Computed values

Calculations on Ba-substituted Pbca Hf0.5Zr0.5O2 (antipolar orthorhombic), Ba/(all cations) = 6.25%, compensating O vacancy site fraction = 3.12% (in-plane lattice fixed to the polar phase's (111) plane at -2% biaxial strain, most stable orientation of this phase, one Hf15Zr15Ba2O62 special quasirandom structure) with r2SCAN+rVV10 (remark: not checked against measurements) yield an energy relative to the polar orthorhombic Pca2_1 film of -38.3 meV per formula unit.
Calculations on a single Bi adatom at a close-packed step of fcc Co(100) with transition-state theory on r2SCAN+rVV10 with RPBE's prefactor (remark: this method missed its lab check on barriers) yield a periphery-diffusion hopping rate per path along the foot of the step at 25 °C of 3.4e+08 s⁻¹, a periphery-diffusion hopping rate per path along the foot of the step at 100 °C of 1.8e+09 s⁻¹, a periphery-diffusion hopping rate per path along the foot of the step at 250 °C of 1.2e+10 s⁻¹ and a periphery-diffusion hopping rate per path along the foot of the step at 400 °C of 3.4e+10 s⁻¹.
With rev-vdW-DF2, we obtain for the band of the bend of OH bonded to two Hf (the 2nd highest in wavenumber of 5 such; one mode per cell) at the reacting site before the step O-HfCl3* + H2O → O-HfCl2(OH)* + HCl (earlier: HfCl4 binds at O-H and loses Cl as HCl) on OH-terminated amorphous HfO2 (6.7 OH nm⁻²) (computational cell 1.2 nm² in area) (remark: such values missed their lab check in r2SCAN+rVV10; one small patch, and a learned potential made the glass) a harmonic frequency ω of 905 cm^-1.
Calculations on an O atom (in CHO2; bonded to C, and to 2 La of the surface; accepting an H bond from O) of the adsorbed product of the step OH* + HCOOH → O2CH* + H2O on hydroxyl-covered hexagonal La2O3(0001) bearing 10.0 OH groups per square nanometer (surface concentration Γ = 0.83 nm⁻²) with PBEsol ΔSCF on r2SCAN+rVV10 geometries (remark: its lab check passed, but had no case like this; one of several forms of this termination; the surface is metastable, as it has a lower form; the product may have lower forms; a little less sure, as it converged slowly) yield a BE(O 1s) relative to E_vac of the surface prior to adsorption (single-line experimental calibration) of 535.91 eV.
With PBEsol on r2SCAN+rVV10 geometries, we obtain for a substrate-free ZrO2 film 6 cation layers thick, cut parallel to the (001) plane of the monoclinic P21/c crystal (2×1 cell, bare, 1 Al on Zr sites and 1 F on O sites per 54 Å² cell, dopants in the outermost cation layer) (remark: the same calculation in r2SCAN+rVV10 missed its lab check) a segregation energy relative to the film center (negative = favorable) of -1.494 eV per Al.
With LAK on r2SCAN geometries, we obtain for an O atom (bonded to 3 Ga; 2.55 Å from the defect) at an O vacancy holding one H (charge -1; as H on metal; the missing O was bonded to 3 Ga; nearest metals Ga at 1.8 Å, Ga at 1.8 Å, Ga at 2.5 Å, Ga at 3.4 Å and Ga at 3.7 Å) in Ga-Zn-O in the amorphous phase (Ga:Zn at. ratio 5:1) (remark: such values missed their lab check; a learned potential made the glass; metals trap two of the electrons) a NQCC C_Q for ¹⁷O of 4.75 MHz.
Calculations on interstitially incorporated W in amorphous Al3O3N (net charge 0, mean of per-cell minimum-energy sites) with r2SCAN meta-GGA (remark: this method missed its lab check; a learned potential made the glass) yield a nearest-neighbor distance of W of 2.04 Å.
Calculations on tantalum diffusing by the vacancy mechanism in Ni2Si (space group Pnma) (substitutional on the Ni site, paired with a Ni vacancy, b < a < c setting) with r2SCAN meta-GGA yield a Bader charge of Ta in the lowest-energy configuration of 1.26 e, a m_Ta, lowest-energy state of 0 μB, a ground-state relaxation volume of 4.8 Å^3, a d_min(Ta-Si) in the lowest-energy configuration of 2.54 Å and a d_min(Ta-Ni) in the lowest-energy configuration of 2.60 Å.
Calculations on the aqueous cleavage of the Si-O bond of Si(OH)3-OSO2OH (a cluster model of SiO2 in sulfuric acid) by HO2⁻ (keeping its O-O bond) (3 further explicit waters, etchant at 1 mol/L, associative path) with ωB97M-V/SMD//B3LYP-D4 (remark: this method missed its lab check) yield a Gibbs free energy barrier at 25 °C (largest rise from the reactants or any preceding minimum) of 46.9 kJ/mol and a log10 of the per-bond transition state theory rate in s⁻¹ at 25 °C in 1 M etchant of 4.6.
Calculations on a wurtzite Al0.67Sc0.33N(0001) film sandwiched between two W(110) electrodes under short-circuit boundary conditions (8 cation planes thick, ordered alloy with zigzag chains of the rarer cation, bcc W strained to fit the film, abrupt single-domain model, with 2/3 N added for each outermost cation at its top interface, polarized toward the top interface, at the interface that the polarization points toward) with r2SCAN+rVV10 (remark: not checked against measurements) yield a number of contacts from film N to electrode W, normalized by interface area of 21.7 per nm², a min. contact length (film N to electrode W) of 2.03 Å, an average N(film)–W(electrode) contact distance of 2.08 Å, a number of contacts from film Sc to electrode W, normalized by interface area of 12.1 per nm², a min. contact length (film Sc to electrode W) of 3.16 Å and an average Sc(film)–W(electrode) contact distance of 3.42 Å.
Calculations on H3O⁺-mediated Ga–N bond hydrolysis in Ga(OH)F(H2O)–NHGa(OH)2(H2O) (GaN cluster model) in aqueous solution (hydrolysis reaction, 3 additional explicit waters, etchant concentration 1 mol/L) with ωB97M-V/SMD//B3LYP-D4 (remark: this method missed its lab check; the metal has fewer neighbors than in many solids, so may react far more easily than its film; the metal may hold too few waters; ωB97M-V's barriers on metals are below measured ones; forms with a further bridge, which can be much lower, were left out) yield a Gibbs free energy barrier at 25 °C (largest rise from the reactants or any preceding minimum) of 71.9 kJ/mol and a log10 of the per-bond transition state theory rate in s⁻¹ at 25 °C in 1 M etchant of 0.2.
With RPBE, we obtain for NiSi2(111)/TiN(111) coincidence interface with Si and Ti terminations respectively, P on a Si site (areal solute density 1/0.88 nm⁻², commensurate 7:12 surface cells, θ = 10.9°, ε(TiN) = -2.8%, -2.8%) (remark: not checked against measurements; an idealized interface, with no sites tried inside the TiN) a lowest segregation energy, referenced to a substitutional site in bulk NiSi2 (negative values favour segregation) of -0.74 eV.
Calculations on a substitutional manganese impurity at the gallium site paired with a substitutional zinc impurity at the gallium site in wurtzite GaN (space group P6_3mc) (charge +1, spin 1, about Cs symmetry, nucleus: Ga with 4 N at 1.93 to 2.03 Å, 3.2 Å from the atom with the most spin) with PBEsol on HSE06 geometries yield a ⁶⁹Ga nuclear quadrupole coupling eQV_zz/h of 24.6 MHz and a spin-up minus spin-down electron count in the atom's Voronoi cell of 0.008 electrons.
Calculations on an ordered monolayer of the sulfonic acid C12H26O3S (R-SO3H → RSO3* + H*, R = dodecyl, H* on a surface anion) on bare tetragonal SrTiO3(001), SrO-ended (4.95 molecules/nm², 3 per cell) with BEEF-vdW on rev-vdW-DF2 geometries (remark: this kind of calculation missed its lab check; such changes were mostly too negative) yield a Φ_coated − Φ_uncoated (step in E_vac at zero band bending) of 2.16 eV.
Calculations on the gas-phase electron-impact dissociative ionization V(NCO)4 + e⁻ → NCO⁺ + V(NCO)3 + 2e⁻ with PBE0-D3(BJ)//ωB97X-D3(BJ) (remark: not checked against measurements; a structure keeps a stray imaginary mode) yield a 0 K thermochemical threshold energy of 15.01 eV.
With r2SCAN+rVV10//rev-vdW-DF2, we obtain for the reaction Rh(MeCp)(chd)* → Rh(cyclo[C(CH2)CHCHCHCH])(chd)* + H* on Rh(111) precovered with 7.6 O per nm² (1.57 nm² cell, chd: 1,3-cyclohexadiene) (remark: the same calculation in rev-vdW-DF2 missed its lab check on clean surfaces' barriers; the layer has a lower arrangement that the search missed; the barrier may be too high, as the path starts above the reactants' lowest state; the layer rearranges into a higher form than its reference, and a lower one may exist; the search may have missed a lower arrangement of the layer; the slab's lower magnetic state isn't used; it binds differently on the clean surface) a coverage-induced shift of the transition-state energy from its clean-surface value, both relative to the gas phase of 0.60 eV.